Calculated properties

Mg$_3$Hg (Pm$\bar{3}$m), (110)-oriented surface
functional: r²SCAN
surface energy per unit area: 0.74 J m-2

In$_3$Te$_2$S (Imm2), (121)-oriented surface
functional: r²SCAN
remark: perhaps lowered by a distortion
surface energy per unit area: 0.19 J m-2

hexagonal nickel selenide, (11$\bar{2}$1)-oriented surface
functional: r²SCAN
remark: may be polar
surface energy per unit area: 0.80 J m-2

Ga2Te5 (C2/m), (10-1) surface
functional: r²SCAN+rVV10
surface energy per unit area: 0.22 J m-2

RbBa$_2$Al$_5$Si$_3$O$_{16}$ (P1), (100)-oriented surface
functional: r²SCAN
surface energy per unit area: 1.28 J m-2

RuSi$_3$B$_4$C$_3$ (P3m1), (11$\bar{2}$0)-oriented surface
functional: r²SCAN
surface energy per unit area: 2.36 J m-2

ScTaB$_4$ (Immm), (011)-oriented surface
functional: r²SCAN
surface energy per unit area: 2.88 J m-2

Ca$_2$W$_3$O$_8$ (Cm), (010)-oriented surface
functional: r²SCAN+U
remark: perhaps lowered by a distortion
surface energy per unit area: 1.68 J m-2

Ta$_5$Nb$_4$Ni$_{28}$ (C2/m), (001)-oriented surface, no spin
functional: r²SCAN
surface energy per unit area: 2.70 J m-2

Fe3PdN (Pm-3m), (111) surface
functional: r²SCAN
surface energy per unit area: 1.97 J m-2

Ba$_3$Y$_4$O$_9$ (R3), (02$\bar{2}$7)-oriented surface
functional: PBEsol
surface energy per unit area: 0.96 J m-2

MgIr2O4 (Fd-3m), (331) surface
functional: r²SCAN
surface energy per unit area: 1.44 J m-2

Li$_2$Ti$_6$Zn (I4/mmm), (001)-oriented surface
functional: r²SCAN+rVV10
surface energy per unit area: 0.96 J m-2

Pd3CuZn5 (P-31m), (10-10) surface
functional: r²SCAN
surface energy per unit area: 1.24 J m-2

ScInTeSe (R3m), (0001)-oriented surface
functional: r²SCAN
surface energy per unit area: 0.13 J m-2

TlS (Fm-3m), (100) surface
functional: r²SCAN
surface energy per unit area: 0.24 J m-2

CuTeSeBr (P2$_1$/c), (10$\bar{3}$)-oriented surface
functional: r²SCAN+rVV10
surface energy per unit area: 0.30 J m-2

Fe$_2$Rh (I4/mmm), (102)-oriented surface
functional: r²SCAN
surface energy per unit area: 2.47 J m-2

C12H10 (P21/c), (10-1) surface
functional: r²SCAN+rVV10
surface energy per unit area: 0.13 J m-2

MgZn$_7$O$_8$ (F$\bar{4}$3m), (211)-oriented surface
functional: r²SCAN
surface energy per unit area: 1.56 J m-2

YSc$_2$P$_2$S (Immm), (001)-oriented surface
functional: PBEsol
surface energy per unit area: 0.78 J m-2

Ga$_2$Al$_3$BiSb$_3$As (P1), (02$\bar{1}$)-oriented surface
functional: r²SCAN
surface energy per unit area: 0.60 J m-2

Mo$_5$Ir$_3$ (Amm2), (122)-oriented surface
functional: r²SCAN
surface energy per unit area: 2.72 J m-2

Hf$_2$TaPt$_6$ (P4/mmm), (103)-oriented surface
functional: r²SCAN
surface energy per unit area: 2.37 J m-2